{"formula": "CdZnSSe", "sg": "Pmm2", "case": "+2.25% biaxial strain in the (100) plane, other dimensions held", "xc": "DFT-PBEsol", "avg. NN distance r_NN [Å]": 2.456, "d_min(Cd–first shell) [Å]": 2.567, "maximum first-shell Cd–neighbour separation r_max [Å]": 2.645}
{"formula": "hexagonal Nb6AlSiC4", "sg": "#187", "case": "+3% shear deformation between [11-20] and [1-100]", "xc": "DFT-PBEsol", "avg. NN distance r_NN [Å]": 2.270, "d_min(C–first shell) [Å]": 2.151, "maximum first-shell C–neighbour separation r_max [Å]": 2.238}
{"formula": "tetragonal barium iron tantalate", "sg": "#123", "case": "(001) biaxial strain, ε_∥ = -3%, ε_⊥ = 0", "xc": "DFT-PBE", "remark": "not the ground state", "avg. NN distance r_NN [Å]": 2.124, "d_min(Ta–first shell) [Å]": 1.958, "maximum first-shell Ta–neighbour separation r_max [Å]": 1.986}
{"formula": "Sn7Si9", "sg": "P3m1", "case": "on the lattice of Ge7Si9", "xc": "DFT-r2SCAN", "avg. NN distance r_NN [Å]": 2.355, "average distance from the Sn site to its 4 nearest neighbors [Å]": 2.547}
{"formula": "rhombohedral SrCaSTe", "sg": "#160", "case": "+2% uniaxial deformation along [0001], cell otherwise fixed", "xc": "DFT-PBE", "avg. NN distance r_NN [Å]": 3.058, "d_min(S–first shell) [Å]": 2.994, "maximum first-shell S–neighbour separation r_max [Å]": 3.072}
{"formula": "GeSiO4", "sg": "P63", "case": "+3% uniaxial strain along [0001], other dimensions held", "xc": "DFT-PBEsol", "avg. NN distance r_NN [Å]": 1.650, "d_min(Ge–first shell) [Å]": 1.745, "maximum first-shell Ge–neighbour separation r_max [Å]": 1.747}
{"formula": "B-niobium(V) oxide", "sg": "#15", "case": "+2% uniaxial deformation along [010], cell otherwise fixed", "xc": "DFT-PBE", "avg. NN distance r_NN [Å]": 1.866, "d_min(Nb–first shell) [Å]": 1.803, "maximum first-shell Nb–neighbour separation r_max [Å]": 2.257}
{"formula": "orthorhombic Ba2CaSn3O9", "sg": "#65", "case": "in the unit cell of Ba2CaTi3O9", "xc": "DFT-PBE", "avg. NN distance r_NN [Å]": 2.163, "d_avg (Sn site to first-shell neighbours) [Å]": 2.003}
{"formula": "GeSi5N8", "sg": "I-4", "case": "+1.6% biaxial strain in the (001) plane, other dimensions held", "xc": "DFT-PBE", "avg. NN distance r_NN [Å]": 1.776, "d_min(N–first shell) [Å]": 1.758, "maximum first-shell N–neighbour separation r_max [Å]": 1.866}
{"formula": "Al5P3AsSb", "sg": "Cm", "case": "on the lattice of Ga5P3AsSb", "xc": "DFT-r2SCAN", "avg. NN distance r_NN [Å]": 2.403, "average distance from the Al site to its 4 nearest neighbors [Å]": 2.443}
{"formula": "CdFeBr4", "case": "sheet", "xc": "DFT-PBEsol", "avg. NN distance r_NN [Å]": 2.623, "out-of-plane distance between the outermost atoms [Å]": 3.045, "lattice parameter a [Å]": 3.788, "b [Å]": 6.738, "average distance from the Cd site to its 6 nearest neighbors [Å]": 2.749}
{"formula": "monoclinic ordered In0.5Ga0.5As", "sg": "#8", "case": "+2.4% uniaxial deformation along [010], cell otherwise fixed", "xc": "DFT-PBEsol", "avg. NN distance r_NN [Å]": 2.512, "d_min(As–first shell) [Å]": 2.448, "maximum first-shell As–neighbour separation r_max [Å]": 2.664}
{"formula": "θ-aluminum oxide", "case": "+3.38% shear deformation between [001] and [010]", "xc": "DFT-PBE", "avg. NN distance r_NN [Å]": 1.801, "d_min(O–first shell) [Å]": 1.771, "maximum first-shell O–neighbour separation r_max [Å]": 2.068}
{"formula": "rhombohedral ordered Cd0.5Zn0.5O", "sg": "#160", "case": "+3% uniaxial deformation along [0001], cell otherwise fixed", "xc": "DFT-PBE", "avg. NN distance r_NN [Å]": 2.072, "d_min(Zn–first shell) [Å]": 1.993, "maximum first-shell Zn–neighbour separation r_max [Å]": 2.087}
{"formula": "cobalt bromide", "case": "sheet, in the unit cell of CoCl2", "xc": "DFT-PBEsol", "avg. NN distance r_NN [Å]": 2.494, "out-of-plane distance between the outermost atoms [Å]": 3.046, "average distance from the Br site to its 3 nearest neighbors [Å]": 2.494}
{"formula": "vanadium dioxide", "case": "sheet", "xc": "DFT-PBE", "avg. NN distance r_NN [Å]": 1.950, "out-of-plane distance between the outermost atoms [Å]": 2.271, "lattice parameter a [Å]": 2.746, "average distance from the V site to its 6 nearest neighbors [Å]": 1.950}
{"formula": "cubic MoSi", "sg": "#198", "case": "(110) biaxial strain, ε_∥ = +2.4%, ε_⊥ = 0", "xc": "DFT-PBE", "avg. NN distance r_NN [Å]": 2.473, "d_min(Si–first shell) [Å]": 2.460, "maximum first-shell Si–neighbour separation r_max [Å]": 3.086}
{"formula": "orthorhombic zinc metatitanate", "sg": "#33", "case": "(001) biaxial strain, ε_∥ = +3%, ε_⊥ = 0", "xc": "DFT-PBE", "avg. NN distance r_NN [Å]": 1.898}
{"formula": "tetragonal RuNiGaAl", "sg": "#99", "case": "(001) biaxial strain, ε_∥ = -3%, ε_⊥ = 0", "xc": "DFT-PBEsol", "avg. NN distance r_NN [Å]": 2.474, "d_min(Ni–first shell) [Å]": 2.459, "maximum first-shell Ni–neighbour separation r_max [Å]": 2.897}
{"formula": "trigonal AuCuSnBi", "sg": "#156", "case": "(11-20) biaxial strain, ε_∥ = +2%, ε_⊥ = 0", "xc": "DFT-PBE", "avg. NN distance r_NN [Å]": 2.775, "d_min(Cu–first shell) [Å]": 2.671, "maximum first-shell Cu–neighbour separation r_max [Å]": 2.893}
{"formula": "orthorhombic ZrTiNbN3", "sg": "#44", "case": "-2.25% uniaxial deformation along [100], cell otherwise fixed", "xc": "DFT-PBE", "avg. NN distance r_NN [Å]": 2.155, "d_min(Ti–first shell) [Å]": 2.103, "maximum first-shell Ti–neighbour separation r_max [Å]": 2.216}
{"formula": "rhombohedral ordered HgS0.2Te0.8", "sg": "#160", "case": "in the unit cell of Cd5STe4", "xc": "DFT-PBEsol", "avg. NN distance r_NN [Å]": 2.725, "average distance from the Hg site to its 4 nearest neighbors [Å]": 2.759}
{"formula": "orthorhombic TlInSeTe", "sg": "#46", "case": "(010) biaxial strain, ε_∥ = +2%, ε_⊥ = 0", "xc": "DFT-PBEsol", "avg. NN distance r_NN [Å]": 2.897, "d_min(Tl–first shell) [Å]": 3.494, "maximum first-shell Tl–neighbour separation r_max [Å]": 3.571}
{"formula": "Ba2SrTi3O9", "sg": "P4mm", "case": "-2.4% biaxial strain in the (001) plane, other dimensions held", "xc": "DFT-PBE", "avg. NN distance r_NN [Å]": 2.060, "d_min(Sr–first shell) [Å]": 2.665, "maximum first-shell Sr–neighbour separation r_max [Å]": 2.874}
{"formula": "monoclinic ordered In0.75Ga0.25P", "sg": "#8", "case": "in the unit cell of In3GaAs4", "xc": "DFT-PBE", "avg. NN distance r_NN [Å]": 2.582, "average distance from the P site to its 4 nearest neighbors [Å]": 2.634}
{"formula": "monoclinic zinc pyrovanadate", "sg": "#12", "case": "in the unit cell of Zn2P2O7", "xc": "DFT-PBE", "avg. NN distance r_NN [Å]": 1.740, "average distance from the V site to its 4 nearest neighbors [Å]": 1.701}
{"formula": "rhombohedral ordered Hg0.5Zn0.5S", "sg": "#160", "case": "in the unit cell of CdZnS2", "xc": "DFT-PBEsol", "avg. NN distance r_NN [Å]": 2.366, "average distance from the Hg site to its 4 nearest neighbors [Å]": 2.505}
{"formula": "hexagonal ordered W0.5Mo0.5S2", "sg": "#187", "case": "+1.8% shear deformation between [1-100] and [0001]", "xc": "PBE+D3(BJ)", "avg. NN distance r_NN [Å]": 2.402, "d_min(W–first shell) [Å]": 2.406, "maximum first-shell W–neighbour separation r_max [Å]": 2.408}
{"formula": "hexagonal NbCrSi", "sg": "#189", "case": "+1.6% uniaxial deformation along [11-20], cell otherwise fixed", "xc": "DFT-PBE", "avg. NN distance r_NN [Å]": 2.491, "d_min(Cr–first shell) [Å]": 2.374, "maximum first-shell Cr–neighbour separation r_max [Å]": 2.961}
{"formula": "GaAlP2", "sg": "R3m", "case": "on the lattice of GaAlAs2", "xc": "DFT-PBEsol", "avg. NN distance r_NN [Å]": 2.454, "average distance from the P site to its 4 nearest neighbors [Å]": 2.456}
{"formula": "cubic BaBF4I", "sg": "#216", "case": "in the unit cell of SrBF4I", "xc": "DFT-PBE", "avg. NN distance r_NN [Å]": 1.969, "average distance from the Ba site to its 16 nearest neighbors [Å]": 3.410}
{"formula": "ZrSSe", "case": "sheet", "xc": "DFT (LDA)", "avg. NN distance r_NN [Å]": 2.564, "out-of-plane distance between the outermost atoms [Å]": 3.202, "lattice parameter a [Å]": 3.665, "b [Å]": 6.330, "average distance from the Zr site to its 6 nearest neighbors [Å]": 2.597}